DD-r2SCANH with spin-orbit coupling predicts that B₂CoO₆Rh [R3̄, No. 148] has an excess of the smallest direct bandgap over the fundamental bandgap at the DD-r2SCANH level of 0.02 eV.
DFT (r2SCAN) gives nickel mercury tin sulfide (Ni₃HgSnS₂) [R3̄m, No. 166] a ρ of 8.17 g/cm^3, a formation energy with respect to competing phases of -12 meV atom⁻¹, a cohesive energy of the solid of 3.73 eV/atom and a total density of states (TDOS) at E_F of 0.39 per eV per atom.
DFT (r2SCAN) gives orthorhombic CrLaO₃ a CBM effective mass of 1.03 m_e.
DFT (PBEsol) gives CNb₂Si₃Zr₃ [P6₃/mcm, No. 193] a direction-averaged CLTE (PBEsol, full QHA, T = 300 K) of 6.5 ppm/K and a magnitude ratio of negative to positive mode contributions to the CTE at 300 K (PBEsol) of 0.0 %.
DFT (r2SCAN) gives Tl3BaInI6 [I4mm] a pressure derivative of the average refractive index (dn/dP) of 77.09 10⁻³ per GPa, a maximum stress-optic coefficient of 114.12 per TPa, a max. AOFM for longitudinal acoustic waves of 205.52 10⁻¹⁵ s³/kg and a max. Brillouin FOM (n⁷p²/ρv) of 1577.6 10⁻⁹ m² s/kg.
Experiment gives SrZrO3 (Pnma) a density of 5.48 g/cm³. DFT (r2SCAN) predicts that SrZrO3 [Pnma] has a ρ of 5.43 g/cm^3, a formation energy with respect to competing phases of -38 meV atom⁻¹ and a cohesive energy of the solid of 6.79 eV/atom.
r2SCAN+rVV10 predicts that cesium magnesium chloride (Cs₂MgCl₄) [Pnma, No. 62] has a maximum zone-center phonon frequency without the nonanalytic correction of 397 cm^-1, a phonon frequency ω of the strongest Raman-active mode with 120 < ω < 400 cm⁻¹ of 272 cm^-1, a scattering efficiency S of the strongest band at Raman shifts from 120 to 400 cm⁻¹ of 31.3 10⁻⁹ per cm and steradian, a total Raman scattering efficiency in the 120–400 cm⁻¹ range (excluding LO modes) of 42.9 10⁻⁹ per cm and steradian and a fraction of the full spectrum's integrated Raman intensity due to the strongest line from 120 to 400 cm⁻¹ of 45 %.
r2SCAN+D4 gives NbSeCl [R3m] a ΔH_f of -1.30 eV/atom.
DFT (r2SCAN) predicts that orthorhombic Li₄S₄Sn (remark: without LO-TO splitting) has a top zone-centre optical mode of 469 cm^-1.
the Wannier-Mott model (on r2SCAN's masses and permittivity) gives intermetallic RbAu [Fm3̄m, No. 225] a Wannier-Mott exciton radius of 8.9 Å and a Wannier-Mott exciton binding energy of 0.212 eV.
DFT (r2SCAN) predicts that intermetallic Pt₂CdBi [P6̄m2, No. 187] has a net magnetic moment μ of 0.00 μB/atom.
HSE06+D3 predicts that CLiNaO₃ [P6̄2m, No. 189] has a computed band gap E_g of 6.41 eV.
DFT (r2SCAN) gives rubidium magnesium arsenide (RbMgAs) [P4/nmm, No. 129] a net magnetic moment μ of 0.00 μB/atom.
r2SCAN's bands with HSE06's correction to the gap (without spin-orbit coupling) predicts that magnesium zinc oxide (MgZnO₂) [P4/mmm, No. 123] (temperature: 300, carriers: holes, doping: 19) has a computed energy gap E_g of the underlying band structure of 3.49 eV.
r2SCAN+rVV10 gives BaBrHS [P6₃mc, No. 186] a maximum thickness-extensional electromechanical coupling k_t² of 3.7 %, a highest longitudinal piezoelectric charge constant of 6.0 pC/N, an e_33,max of 0.26 C/m², a largest g_33 over all crystal orientations of 98.1 mV m/N, a d_h of 12.8 pC/N and a maximum shear piezoelectric coefficient of 7.9 pC/N.
phonons alone in r2SCAN, at 300 K gives calcium nitride (Ca₂N) [R3̄m, No. 166] a r2SCAN electron mean free path at 300 K of 34.1 nm.
DFT (r2SCAN) predicts that scandium titanium nitride (ScTiN₂) [I4₁/amd, No. 141] has a volume per atom of 10.3 Å³ per atom.
r2SCAN+rVV10 gives ZnC₂H₆ [Pnnm, No. 58] a ρ of 1.87 g/cm^3, a formation energy with respect to competing phases of 164 meV atom⁻¹ and a cohesive energy of the solid of 3.51 eV/atom.
DFT (r2SCAN) predicts that anatase O₂Ti has an electron Fröhlich coupling constant α of 1.51, an electron Fröhlich polaron binding energy E_pol of 148.7 meV, a dimensionless Fröhlich parameter α (holes) of 2.34, a hole Fröhlich polaron binding energy E_pol of 235.7 meV, a clamped-ion dielectric constant ε_∞ for polaron modeling of 6.01 and a static dielectric constant used in the polaron calculation of 47.0.
Boltzmann equation in PET-MAD, on a structure that the potential relaxed and DFT didn't gives Ba₃GeS [Pnma, No. 62] (temperature: 300) an isotropic average of the lattice thermal conductivity κ_l at 300 K from MLP-based BTE calculations of 0.59 W/m-K, a largest principal value of the lattice thermal conductivity tensor at 300 K (machine learning interatomic potential, phonon BTE) of 0.63 W/m-K, a Boltzmann-transport lattice thermal conductivity κ_l along the poorest-conducting direction at 300 K from a machine-learned force field of 0.53 W/m-K, a ratio of largest to smallest principal lattice thermal conductivity at 300 K from the phonon Boltzmann equation with a machine-learnt potential of 1.18, a Tr(κ_L)/3 of the isotope-pure crystal at 300 K from the phonon Boltzmann equation with an ML interatomic potential of 0.59 W/m-K and an average phonon broadening relative to mode frequency at 300 K from the BTE with a machine-learning force field of 3.7 %.
r2SCAN+rVV10 predicts that barium lead antimonide (BaPb₂Sb) [P4/mmm, No. 123] has a volume per atom of 32.0 Å³ per atom.
PBE against the same structure gives intermetallic CaMg₂Bi₂ [P6₃/mmc, No. 194] (compare: structure) a PBE energy relative to the lower-energy structure reported in the trial of 46 meV atom⁻¹.
r2SCAN, for the best-conducting or the mean polarisation gives intermetallic CdIn₂ [I4/mmm, No. 139] (wavelength: 4000, thickness: 10) a lowest plasmon resonance energy (max-conductivity or avg. polarization) of 10.27 eV.
r2SCAN, of the electrons alone, at long wavelengths gives SeTe₂Tl₂ [Pnma, No. 62] a refraction index of 3.674 and an optical anisotropy Δn of 0.760.
DFT (r2SCAN) gives BiPO4 [C2] a net magnetic moment μ of 0.00 μB/atom.
DFT (r2SCAN) gives potassium magnesium phosphide (KMgP) [P4/nmm, No. 129] a r2SCAN electronic dielectric constant of 5.34.
r2SCAN+rVV10 gives lanthanum rhodium selenide (LaRhSe) [F4̄3m, No. 216] a ΔH_f of -1.27 eV/atom.
DFT (r2SCAN) gives Co2CuGe [I4/mmm] a volume per atom of 11.4 Å³ per atom.
anisotropic Eliashberg theory in PBEsol predicts that SrCuSn2Ge [I4mm] has a superconducting critical temperature T_c (anisotropic Migdal–Eliashberg) of 0.0 K.
a learned potential, harmonic, on a structure that the potential relaxed and DFT didn't gives potassium tungsten selenide (K₂WSe₄) [Pnma, No. 62] (element: K) a MLIP-predicted lowest ω_opt(Γ) (< 0 if imaginary) of 17 cm^-1, an ω_max(Γ) (MLIP, no LO-TO splitting) of 329 cm^-1, a lowest phonon frequency at cell-doubling wavevectors from a machine-learning potential (negative if imaginary) of 13 cm^-1, a largest imaginary phonon frequency from a machine-learning potential (given as negative, 0 if none) of 0 cm^-1, a MLIP maximum phonon frequency of 330 cm^-1 and a MLIP-predicted mean phonon wavenumber of 125 cm^-1.
HSE06+D3 predicts that F₂H₃NSn [Cm, No. 8] has a net magnetic moment μ of 0.00 μB/atom.
DFT (r2SCAN) gives strontium cadmium molybdenum oxide (Sr₂CdMoO₆) [C2/m, No. 12] a net magnetic moment μ of 0.00 μB/atom.